compound & space group & case & theory & result \\
\hline
Th2IrCl2 & P-3m1 & - & HSE06+D3 & volume per atom 26.9 Å³/atom \\
NbS4 & C2 & - & HSEsol & calculated bandgap energy 1.60 eV \\
ZrNiPb & F-43m & - & r2SCAN & magnetic moment per atom 0.00 μB per atom \\
Rb2LuInBr6 & Pc & - & r2SCAN+rVV10 & E_f -1.78 eV per atom \\
MnNi6AlH & P4mm & - & r2SCAN & E_f -0.29 eV per atom \\
NaCuSe & P63/mmc & gap: HSE06, wavelength: 808, thickness: 500 & r2SCAN & calculated E_P at the smallest direct gap 4.02 eV \\
K4Ra2SnAs4 & Cc & - & r2SCAN+rVV10 & energy liberated on incorporation of O2 6.91 eV per molecule; first-step O2 uptake by mass 6.2 % \\
KSiH3 & R3m & - & r2SCAN & density 1.26 g/cm3; energy above the lowest-energy combination of other phases 70 meV atom⁻¹; cohesion energy 2.66 eV per atom \\
CsCl-type CaPd & Pm-3m & - & PBE & calculated bandgap energy 0.00 eV \\
Eu2AgAuSb2 & P-6m2 & - & r2SCAN & density 8.73 g/cm3; energy above the lowest-energy combination of other phases 2 meV atom⁻¹; cohesion energy 3.55 eV per atom; DOS at the Fermi level 0.11 per eV per atom \\
dicopper tin trisulfide (Cu2SnS3) & P1 & - & HSE06 & calculated bandgap energy 0.40 eV \\
SrZrN2 & R-3m & - & HSEsol & volume per atom 14.1 Å³/atom \\